ZrCuP in I4/mmm / r2SCAN / L* (CIELAB colour): 74 / a*: -4 / b* coordinate in CIELAB colour space: 2 / CIELAB chroma C*: 4
Y2Rh2ZnAl in Ibam / r2SCAN / 400–700 nm absorption cross section per volume of a sphere in water in the small-particle limit: 18 μm²/μm³ / 700–1350 nm absorption cross section per volume of a sphere in water in the small-particle limit: 4.9 μm²/μm³
C12H16O2 in P-1 / r²SCAN+rVV10 / effective mass of holes at 16° to the ac-plane normal: 10 m_0 / m*h (9° off [1−1−1]): 13 m_0 / effective mass of holes at 5° to the a-axis: 33 m_0
La2MnGe3 in Fmmm / r2SCAN / mean Bader effective charge QB of La: 1.45 e / mean Bader effective charge QB of Mn: 0.07 e / mean Bader effective charge QB of Ge: -0.99 e
beta-Li2SO4 in P21/c / r2SCAN / conduction-band effective mass at 9° from the a axis: 0.63 m_0 / electron effective mass along the b axis: 0.64 m_0 / effective mass of electrons at an angle of 9° to the normal of the ab plane: 0.66 m_0
SrCuNi2F8 in Cmmm / r²SCAN+U shifted to the HSE06 gap / refractive index na at 589 nm: 1.51 / RI at 589 nm (along b): 1.45 / refractive index for 589 nm light polarised parallel to the c-axis: 1.51
TmFe2O4 in C2/m / r²SCAN+U / Re εr at 633 nm wavelength: 4.1 / dielectric loss factor ε″ at 633 nm wavelength: 0.69
Ba3SiO in Imma / r²SCAN+rVV10 / electron effective mass along the b axis: 0.22 m_0 / me* along a: 0.45 m_0 / conduction-band effective mass along c: 0.51 m_0
Sc2PdAl in P4/mmm / r2SCAN / (ρλ)_max (worst transport axis): 21.1 ×10⁻¹⁶ Ω m²
MnAl3 in P42/mnm / r2SCAN / Mn-site Vzz: 2.59 ×10²¹ V/m² / asymmetry parameter of the electric field gradient at Mn: 0.85 / abs(CQ) for Mn: 20.7 MHz / frequency of the uppermost Mn NQR line: 5.61 MHz
Mg2FeNbO6 in R3 / r²SCAN+U / NN Nb–O separation: 1.91 Å / NN Fe–O separation: 1.93 Å / NN Mg–O separation: 2.03 Å
Rb2Cr2TiSe6 in C2/m / r²SCAN+rVV10 / NN Cr–Se separation: 2.54 Å / NN Ti–Se separation: 2.56 Å / NN Rb–Se separation: 3.36 Å
Ca2NiRuO6 in C2/m / r²SCAN+U / (ρλ)_max (worst transport axis): 47.9 ×10⁻¹⁶ Ω m² / degree of spin polarization of the current: 100 %
Mg4Pt2GaSi in P-6m2 / r2SCAN / mean Bader effective charge QB of Mg: 1.56 e / mean Bader effective charge QB of Pt: -3.08 e / mean Bader effective charge QB of Ga: 0.00 e / mean Bader effective charge QB of Si: -0.08 e
RbZnInAs2 in C2/m / r²SCAN+rVV10 / electron effective mass for density of states calculations: 0.29 m_0 / 300 K effective density of conduction-band states NC: 3.9e+18 per cm³ / energy separation to the next conduction band: 0.25 eV / hole effective mass mh*: 0.54 m_0 / mdh*: 1.6 m_0 / VB effective density of states at room temperature: 5.2e+19 per cm³
Y4Ir3Au in P4/mmm / r2SCAN / density of states at the Fermi level with spin-orbit coupling: 0.33 per eV per atom
RbKAsH in Cm / r²SCAN+rVV10 / per-atom electron population of the occupied Rb(4p) states: 6.0 / occupied Rb 4p band centre relative to the VBM: -11.51 eV / per-atom electron population of the occupied K(3p) states: 6.0 / occupied K 3p band centre relative to the VBM: -14.39 eV / per-atom electron population of the occupied As(4s) states: 1.7 / occupied As 4s band centre relative to the VBM: -9.08 eV
V2RhGa in I4/mmm / r2SCAN / Re εr at 633 nm wavelength: 4.8 / dielectric loss factor ε″ at 633 nm wavelength: 35
Tl2ThTeO6 in Fm-3m / r²SCAN with spin–orbit coupling / spin-orbit-induced spin splitting in the valence band: 0.00 meV / valence-band spin-splitting coefficient α: 0.00 eV Å / spin splitting of the conduction band: 0.00 meV / CB spin-splitting coefficient α: 0.00 eV Å
Pd7CuAs2 in I4/mmm / r2SCAN / Re εr at 633 nm wavelength: -4.2 / dielectric loss factor ε″ at 633 nm wavelength: 16
Pd2InSe3 in P-3m1 / r2SCAN (remark: metallic, and in good metals electrons carry most of the heat) / electronic heat conductivity λe at room temperature by the Wiedemann–Franz–Lorenz law: 12 W/m·K / ratio of bulk modulus to shear modulus: 2.46 / vl: 3.44 km/s / S-wave velocity VS: 1.76 km/s / mean sound speed: 1.98 km/s / Debye temperature (ΘD): 213 K / minimum lattice thermal conductivity κ_min: 0.51 W/m·K
Hf3TaB4 in Pm / r2SCAN / elastic modulus c46: 1.9 GPa
BaZnMnSe3 in Cmcm / r²SCAN+rVV10 / electron effective mass for density of states calculations: 0.68 m_0 / 300 K effective density of conduction-band states NC: 1.4e+19 per cm³ / ΔE to next CB (same spin): 0.25 eV / hole effective mass mh*: 1.0 m_0 / mdh*: 1.6 m_0 / VB effective density of states at room temperature: 5.2e+19 per cm³
Sr4FeSbO8 in Cmmm / r²SCAN+U / electron effective mass for density of states calculations: 12 m_0 / 300 K effective density of conduction-band states NC: 1.1e+21 per cm³ / ΔE to next CB (same spin): 0.12 eV / hole effective mass mh*: 6.8 m_0 / mdh*: 7.6 m_0 / VB effective density of states at room temperature: 5.2e+20 per cm³